Within GGA-PBEsol, Mg-site Bi (Bi_Mg) in Cd3MgS2Se2 (R3m, #160) (1-in-4 replacement) (remark: doubtful: the moment doesn't fit the electron count, so bands are partly filled on this k-mesh) is found to have a calculated widest gap near the Fermi level of 0.853 eV and a calculated gap between filled and empty levels of 0.000 eV.
Ga-site Cd (Cd_Ga) (4-fold site) in Ga4CoRuSc3 (P3, #143) (1-in-12 replacement) was studied in r²SCAN, where its lattice constant a equals 7.259 Å, its lattice constant c equals 3.259 Å, its mean distance from the doped site to its 4 nearest neighbours equals 2.727 Å and its change in volume per atom equals 1.434 %.
Within HSE, the CuPt3Sc3Ge2 (10-10) surface (P-62m, #189) (film thickness 11.4 Å) is found to have a calculated band gap of 0.0 eV.
Within r²SCAN, HgCd5S3Te3 (Cm, #8) is found to have a calculated band gap of 0.7 eV.
the Zn3Cu2Ni (10-10) surface (P-3m1, #164) (film thickness 10.6 Å) was studied in GGA-PBEsol, where its surface energy equals 1.7 J/m².
A (0001) film of Zr3In (about 10 Å thick) was studied in GGA-PBEsol, where its work function equals 4.1 eV.
A neutral Fe-on-Pt antisite (site 1 of 4) in Fe2Pt9Zn (P4/mmm) (48-atom cell) was studied in r2SCAN+rVV10, where its density of states within about 0.4 eV of the Fermi level equals 0.642 states/eV per atom, its spin polarisation near the Fermi level equals -5.60 %, its net spin moment of the cell equals 42.06 μB and its largest spin moment on one atom equals 3.588 μB.
Within SevenNet-l3i5 (machine-learned potential), a neutral O vacancy defect (Vac_O) (next to 4 Cd and 1 Sn) in SnHfCd4O8 (P2/m, #10) (vs. pure elements, 28 atoms/cell) is found to have a formation energy of 3.6 eV.
Within r²SCAN, Ga substituting for Al (site 2 of 2) in In3Al2Sb5 (R3m) (1 in 8) is found to have a substitution energy of 0.1 eV.
A neutral Se vacancy (site 1 of 2) in Sc4GeSe3 (I4/mmm) (32-atom cell, from the pure elements) was studied in GGA-PBEsol, where its formation energy equals 3.9 eV.
Pd-site Mg (Mg_Pd) in CsCl-type CuPd (Mg doping level: 25%) was studied in HSE, where its density of states within about 0.4 eV of the Fermi level equals 0.233 states/eV per atom.
Within optB88-vdW, a (11-20)-oriented film of Ni2TiHf (~8 Å thick, indexed on the ordered crystal's axes) is found to have a work function of 3.9 eV.
InAlGa3BP6 (Cm) was studied in GGA-PBEsol, where its formation energy equals -0.2 eV per atom.
Mo2C (P-31m, #162) was studied in rVV10, where its density of states within about 0.4 eV of the Fermi level equals 0.644 states/eV per atom.
the CdCN2 (10-10) surface (R-3m, #166) (film thickness 5.1 Å) was studied in LDA, where its work function equals 5.1 eV.
Within PET-OMat-S (machine-learned potential), Al-site Hf (Hf_Al) (6-fold site) in δ-Al3Pd2 (1-in-27 replacement) is found to have a substitution energy of 0.8 eV.
Within HSE, a neutral Y vacancy defect (Va_Y) (site 1 of 2) in VY2AsO8 (I-4m2, #119) (supercell size: 36 atoms) is found to have a calculated widest gap near the Fermi level of 2.837 eV, a calculated gap between filled and empty levels of 0.000 eV, a net spin moment of the cell of 3 μB and a largest spin moment on one atom of 0.450 μB.
Within GGA-PBEsol, S-site P (P_S) (4-fold site) in Rh3S8 (R-3, #148) (1-in-24 replacement) is found to have a density of states within about 0.4 eV of the Fermi level of 0.315 states/eV per atom.
Pd3Ti2ZrGeSi2 (Cm, #8) was studied in HSE (remark: doubtful: it includes the strain energy of another functional's geometry), where its energy of mixing from Ti3Pd3GeSi2 and Zr3Pd3GeSi2 in the Imm2 structure equals 12.14 meV/atom.
The (11-20) surface of Nb4InC2Bi (P-6m2) (8.1 Å film) was studied in r²SCAN, where its density of states within about 0.2 eV of the Fermi level equals 0.579 states/eV per atom.
Within GGA-PBEsol, a (110)-oriented film of Zn2ZrY (~7 Å thick, indexed on the ordered crystal's axes, outermost Y replaced by La) is found to have a work function of 3.2 eV.
Within mBEEF, Al5W (P6322, #182) is found to have a density of states within about 0.4 eV of the Fermi level of 0.185 states/eV per atom.
Within r2SCAN+SOC, the PdY2Ge (110) surface (P21/m, #11) (film thickness 10.0 Å) is found to have a work function of 4.3 eV.
Within HSE06+D3(BJ), a neutral Se-on-S antisite (Se_S) in MoNbSSe3 (Pmm2, #25) (vs. pure elements, 24 atoms/cell) (remark: doubtful: it includes the strain energy of another functional's geometry) is found to have a formation energy of 0.3 eV.
In-site Cd (Cd_In) in cubic double perovskite InKCs2Cl6 (1-in-4 replacement) was studied in rMS-RPBEl (remark: doubtful: it includes the strain energy of another functional's geometry), where its substitution energy equals 2.6 eV.
Within MS-B86bl, Si-site Na (Na_Si) in sinoite (Si2N2O) (1-in-12 replacement) is found to have a net spin moment of the cell of 3 μB and a largest spin moment on one atom of 0.549 μB.
Sn-site Au (Au_Sn) in GaSnF5 (C2/c, #15) (1-in-4 replacement) was studied in AM05, where its calculated widest gap near the Fermi level equals 3.075 eV and its calculated gap between filled and empty levels equals 0.063 eV.
Se-site As (As_Se) (site 1 of 3) in Sn3Pb4S4Se3 (Cm, #8) (1-in-9 replacement) was studied in PET-MAD-S 1.6 (machine-learned potential), where its substitution energy equals 1.1 eV.
LaIr2SnSb (P4/nmm) was studied in MACE-MPA-0 (machine-learned potential) (remark: without LO-TO splitting), where its highest zone-center phonon equals 214 cm⁻¹.
Within LAK, the Al4AsSb3 (11-20) surface (P3m1, #156) (film thickness 10.6 Å) is found to have an ionization energy of 5.2 eV.
the In2CdGeAs4 (100) surface (I-42m, #121) (film thickness 15.1 Å) was studied in r²SCAN, where its mean distance to the nearest neighbour equals 2.523 Å, its distance between the film's outermost nuclei equals 16.02 Å and its shortest distance between two atoms equals 2.394 Å.
Within rVV10, MoTaS3Te (P2/m, #10) is found to have a lowest optical phonon at the zone centre (negative if imaginary) of 18.15 cm⁻¹.